Simulation summary

Crystal	Symmetry	System	Method	Remark	Result
Mo(111) with adsorbed CHCHCHCC	-	-	rev-vdW-DF2	-	net charge of the adsorbed species by Bader analysis -2.20 e; work function shift on adsorption at 1 adsorbate per 1.2 nm² -0.14 eV; highest unscaled harmonic adsorbate frequency ω_max 3067 cm⁻¹
P42/nmc tetragonal modification of Hf0.5Zr0.5O2	-	clamped to the polar phase's (101) plane at -1% biaxial strain, in its own lowest orientation, one quasi-random Hf16Zr16O64 cell	DFT (r2SCAN)	not checked against measurements	computed bandgap 4.8 eV
(100)-oriented Si0.5Ge0.5 (2×1 reconstruction, starting termination of one H per dimer atom, subsequent HCl uptake of 1.6 nm⁻²)	-	recoil ejection of Cl from the surface, kick along the outward normal to the Cl atom, which has 1 Cl-Si bond to the surface and is outermost, 1.22 nm² cell at 0 K	DFT (r2SCAN)	Bader's method divides the host's own bonds unreliably	average QTAIM charge of the Si atoms directly bonded to it before the impulse 0.94 e
trifluoroacetylacetone (enol) adsorbed on α-cristobalite SiO2(101) with 4.9 single silanols per nm²	-	coverage 0.61 per nm², intact	rev-vdW-DF2//r2SCAN+rVV10	the same calculation in r2SCAN+rVV10 missed its lab check	binding energy to the surface (negative if bound) -0.81 eV
monoclinic HfO2	P21/c	N on O's site next to N on O's site, charge +3, spin 1/2, on the O site with 3 Hf at a mean 2.08 Å and the O site with 3 Hf at a mean 2.08 Å, about C1 symmetry, nucleus: N with 1 N at 1.18 Å and 3 Hf at 2.33 to 2.84 Å, part of the defect and with the most spin, mean of 2 alike	DD-PBE0 on HSE06 geometries	-	a_iso(¹⁴N) 5.70 MHz; axial part b of the ¹⁴N hyperfine interaction (A∥ = a_iso + 2b) 21.7 MHz; quadrupolar coupling constant C_Q for nitrogen-14 4.09 MHz; spin-up minus spin-down electron count in the atom's Voronoi cell 0.395 electrons
gas-phase reaction e + BH2I → BHI + H⁺ + 2e	-	-	B2GP-PLYP-D3(BJ)//ωB97X-D3(BJ)	not checked against measurements	thermodynamic threshold energy at 0 K 17.91 eV
a 3-atom Zn cluster on bare α-Al2O3(0001)	-	lowest form found, unreacted with the surface	rev-vdW-DF2	the same calculation in r2SCAN+rVV10 missed its lab check; the flat form isn't level	E_b = [n E_adatom/slab − E_cluster/slab − (n − 1) E_slab]/n 0.11 eV; ΔE per atom relative to bulk metal 0.69 eV; cohesive energy per atom of the adsorbed cluster, including its bonding to the surface, vs. free atoms (positive = bound) 0.42 eV
reaction 2 PtCl2(CO)2(g) + 4 Si2Cl6(g) → Pt2Si(s) + 7 SiCl4(g) + 4 CO(g)	-	-	optB88-vdW//rev-vdW-DF2	this method missed its lab check, putting depositions too far uphill	ΔE_rxn (electronic) -2.94 eV; thermodynamic driving force as ΔG of reaction at 200 °C, each gas at 1 bar -6.08 eV; thermodynamic driving force as ΔG of reaction at 300 °C, each gas at 1 bar -6.66 eV; thermodynamic driving force as ΔG of reaction at 400 °C, each gas at 1 bar -7.22 eV
ZrCp(NMe2)3 adsorbed on Ge(100)-(2×1), with one Cl on each dimer atom	-	coverage 0.78 per nm², intact	r2SCAN+rVV10	the gap nearly closes, so it's sensitive to the cell and method; at best metastable, as a reacted form is lower in r2SCAN+rVV10	minimum nonbonded N(ads)···Cl(surf) distance 3.17 Å; largest-magnitude change in Zr-C bond length on adsorption (signed) -0.017 Å; largest-magnitude change in Zr-N bond length on adsorption (signed) 0.015 Å
O vacancy near the amorphous HfO2/amorphous Al2O3 interface	-	4.2 Å into the amorphous Al2O3 from interface 2, at a site bonded to 3 Al	DFT (r2SCAN)	one site in one model; a metastable level in HSE06; the same calculation in HSE06 missed its lab check	+1/0 CTL referenced to the VBM of amorphous HfO2 2.35 eV
amorphous In-Zn oxide (In:Zn = 1:1)	-	O atom (bonded to 3 In and 1 Zn; 3.65 Å from the defect) at interstitial H (charge -1; as a hydroxyl; nearest metals Zn at 2.2 Å, Zn at 2.4 Å, In at 2.6 Å, In at 2.6 Å and In at 2.7 Å)	DFT (r2SCAN)	not checked against measurements; a learned potential made the glass; metals trap two of the electrons, and in HSE06 such forms are almost never as stable as charge +1; includes a lasting rearrangement of the glass; without the cell's charged background, about 0.2 eV higher per unit of positive charge; with the core hole its sign may differ	O 1s binding energy shift in the initial-state approximation, relative to the O mean in the pristine film -0.09 eV; initial-state contribution to the O 1s binding energy shift, referenced to the same atom with no defect present -0.02 eV
an extra Ru atom in amorphous SiBCN with 8% H	-	Fermi level at mid-gap	PBEsol on r2SCAN geometries	not checked against measurements; the glass is a bond-switching model; the guest binds to a flaw of the glass in some cells	most stable charge state 0.00 e
InGaZnO4	P2/m	interstitial F, with its cations ordered, net spin 3 μB at charge +2 and 2 μB at charge +1, in a metastable form at charge +1	hybrid DFT (HSE06)	the same atoms are lower as another defect; such values missed their lab check	effective vibrational quantum ħΩ at charge +2 along the generalized coordinate Q between charge states +2 and +1 22 meV; Franck–Condon relaxation energy in charge state +1 after a vertical transition from charge state +2 1.27 eV; Huang-Rhys parameter for charge state +1, from the relaxed geometry of charge state +2 37; effective vibrational quantum ħΩ at charge +1 along the generalized coordinate Q between charge states +2 and +1 30 meV
amorphous In2O3	-	reaction In-O + H2O → In-OH + H-O of one molecule with one In-O bond, at one 2.19 Å bond picked as typical, with the attacked In bonded to 6 O, and the leaving O to 4 In at angles of 98°, 106° and 108° to the bond, before the molecule comes	r2SCAN+rVV10	a learned potential made the glass	net Bader charge of the indium atom under attack 1.96 e; Bader charge of the leaving oxygen -1.28 e
step in which surface-bound Al(CH3CH(CH2)CH3)2 and ScI3 react to leave Al(CH3CH(CH2)CH3)2I and ScI2 bound to the (111) face of Al3Sc terminated by aluminum and scandium	-	-	harmonic transition-state theory on RPBE//rev-vdW-DF2	close to its periodic image, so may depend on the cell's size	log10 k_fwd (s⁻¹ per site, unit coverages) at 200 °C -3.9; log10 k_fwd (s⁻¹ per site, unit coverages) at 300 °C -1.0; log10 k_fwd (s⁻¹ per site, unit coverages) at 400 °C 1.0
the aqueous cleavage of the Mo-O bond of MoO2(OH)-OMoO2OH (a cluster model of MoO3) by HF with H3O⁺	-	3 further explicit waters, etchant at 1 mol/L, its parts already together, a path on which the metal first binds the new group	LC-ωPBE-D3(BJ)/SMD//B3LYP-D4	this method missed its lab check; rough, as its top isn't a saddle; B3LYP-D4 and ωB97M-V disagree, so the saddle may be misplaced; the metal has fewer neighbors than in many solids, so may react far more easily than its film; the metal may hold too few waters; ωB97M-V's barriers on metals are below measured ones; forms with a further bridge, which can be much lower, were left out	Gibbs free energy barrier at 25 °C (largest rise from the reactants or any preceding minimum) 36.1 kJ/mol; log₁₀(k_TST/s⁻¹) per bond (25 °C, [preassociated etchant] = 1 M) 6.5
solid Ag(C10H10F7O2)(PEt3) (C10H10F7O2 has SMILES CC(C)(C)C(=O)C=C([O-])C(F)(F)C(F)(F)C(F)(F)F)	-	molecular crystal, space group Pbcn, 8 formula units per primitive cell	rev-vdW-DF2	-	mean Ag–O bond distance 2.279 Å; mean Ag–P bond distance 2.318 Å; shortest intermolecular H···H distance 2.07 Å; shortest intermolecular d(O···H) 2.42 Å; shortest intermolecular d(C···H) 2.85 Å; shortest intermolecular Ag···Ag distance 3.51 Å
Si-doped anatase TiO2 (3 Si replacing Ti per 8 f.u.)	-	one quasi-random cell, stress-free, space group P2	DFT (PBEsol)	not checked against measurements	lowest Γ-point optical phonon frequency (24-atom cell, no LO-TO splitting) 82 cm⁻¹; highest optic-mode wavenumber at the Brillouin-zone centre (cell of 24 atoms, LO–TO splitting omitted) 869 cm⁻¹
bimolecular surface reaction of RhF6 and BH2 adsorbates to RhF5 and BH2F adsorbates on the (111) face of rhodium	-	-	RPBE//rev-vdW-DF2	this method puts whole depositions too far uphill	Δ_rE for separately adsorbed species -0.58 eV
H-terminated 4H-SiC(0001) (one H per surface Si atom)	-	etch step (*C)3SiF + HF(g) → (*C)2SiF2 + *CH (HF breaking the Si-C back bond), 0.98 nm² cell	RPBE//r2SCAN+rVV10	r2SCAN+rVV10 missed its lab check on barriers; on the hexagonally stacked one of this polytype's two terraces	intrinsic activation barrier (referenced to the adsorbed reactants) 2.92 eV; ΔE_TS vs. isolated reactants 2.84 eV; reverse barrier 1.43 eV
O vacancy with added NH near the interface of amorphous HfO2 on amorphous InGaZn4O7	-	0.6 Å into the amorphous InGaZn4O7 from interface 1	DFT (r2SCAN)	one site in one model; a nearby site is lower; a lower state of another sort isn't counted; includes a wider rearrangement of the stack; a lower structure may be missing; not checked against measurements	ΔE_pass vs. gas-phase N2 and H2 molecules, negative if exothermic, E_F at the mid-gap of a-InGaZn4O7 0.54 eV; energy change on passivating with NH3 and liberating H2 (negative if exothermic), E_F at mid-gap of amorphous InGaZn4O7 1.53 eV
gas-phase reaction Al(dmap)Cl2 → Al(CH3)Cl2 + CH3N(CH3)CH2CHO	-	dmap: 1-dimethylamino-2-propoxide	optB88-vdW//PBE0-D3(BJ)	not checked against measurements	Δ_rH(298 K) 282.1 kJ/mol
CH3CH(CH3)NC(CH3)NC(CH3)CH3(a) → CH3CH(CH3)NC(CH3)NC(CH2)CH3(a) + H(a) on CoSi(100)-Co/Si	-	-	harmonic transition-state theory on optB88-vdW//rev-vdW-DF2	the same calculation in rev-vdW-DF2 missed its lab check on barriers	lg(k_fwd/s⁻¹) at 200 °C 9.9; lg(k_fwd/s⁻¹) at 300 °C 10.5; lg(k_fwd/s⁻¹) at 400 °C 10.9; common logarithm of the rate constant of the back reaction in s⁻¹ per site, at 300 °C and unit coverages 7.1; common logarithm of the reaction probability per molecule striking the surface from the gas at 300 °C 0.0
an antiparallel bilayer of SnSe2 in AbC AcB stacking	-	at +2% biaxial strain, sites lettered from the bottom, anions in capitals	HSE06 on r2SCAN+rVV10 geometries	not checked against measurements	E_VBM − E_vac(top) at 0.33 of the way from Γ to M -6.646 eV; VBM weight on layer 1 from the bottom 58 %; VBM weight on layer 2 from the bottom 42 %; E_C(M) − E_vac,top -5.257 eV; CBM weight on layer 1 from the bottom 37 %; CBM weight on layer 2 from the bottom 63 %